{"formula": "NaLiTi4O8", "sg": "F-43m", "xc": "r²SCAN", "density of electronic states g(E) within roughly 0.4 eV on either side of the Fermi level [states/eV per atom]": 0.322}
{"formula": "MnCo", "sg": "No. 123", "xc": "PBEsol", "density of electronic states g(E) within roughly 0.4 eV on either side of the Fermi level [states/eV per atom]": 1.336, "degree of spin polarisation around EF [%]": 20.57, "modulus of rigidity (Hill average) [GPa]": 183.4, "Hill-averaged Young's modulus [GPa]": 452.8, "maximum site-projected spin moment [μB]": 0.802, "Voigt-Reuss-Hill Poisson ratio ν_VRH": 0.235}
{"formula": "Hf₅Zr₂N₇", "sg": "No. 71", "case": "tantalum dopant on a hafnium site (site 3 of 3), 20% Ta", "xc": "r²SCAN", "density of electronic states g(E) within roughly 0.4 eV on either side of the Fermi level [states/eV per atom]": 0.315}
{"formula": "WPtS₃Te", "sg": "No. 156", "case": "neutral native platinum interstitial, 24-atom cell", "xc": "rev-vdW-DF2", "density of electronic states g(E) within roughly 0.4 eV on either side of the Fermi level [states/eV per atom]": 0.416}